PBEsol ΔSCF on r2SCAN+rVV10 geometries predicts that an N atom (in C4H13N2Si; bonded to 2 H and Si; accepting an H bond from N) of the adsorbed product of the step N-SiH2(NHtBu)* + NH2 → N-SiH(NH2)(NHtBu)* + H (earlier: SiH2(NHtBu)2 binds at N-H and loses NHtBu as tBuNH2) on β-Si3N4(0001) with 6.0 NH2 and 6.0 NH per nm² (coverage 0.67 per nm²) (remark: not checked against measurements; the product may have lower forms) has a core-level N 1s binding-energy shift (relative to N bonded to H, C and Si in gaseous SiH2(NHtBu)2) of -0.90 eV.
PBEsol ΔSCF on r2SCAN+rVV10 geometries gives an N atom (in a molecule with no bond to the surface; bonded to C and W; one of 2 alike) of intact adsorbed W(NtBu)2(NMe2)2 on α-cristobalite SiO2(101) slab terminated by 2.4 Me3SiO and 2.4 OH groups per nm² of surface (coverage 0.61 × 10¹⁴ cm⁻²) (remark: not checked against measurements; one of several forms of this termination) a core-level N 1s binding-energy shift (relative to N bonded to C and W in gaseous W(NtBu)2(NMe2)2) of -0.80 eV.
PBEsol ΔSCF on r2SCAN+rVV10 geometries predicts that an N atom (bonded to O and Co) of intact adsorbed Co(CO)3(NO) on hydroxylated m-HfO2(-111) slab with 2.3 singly coordinated and 2.3 bridge-bonded OH groups per nm² of surface (coverage 0.76 × 10¹⁴ cm⁻²) (remark: not checked against measurements; a bond of the surface opens) has a binding-energy shift ΔE_b of the N 1s photoemission peak, taking N attached to both O and Co in gas-phase Co(CO)3(NO) as zero of -2.93 eV.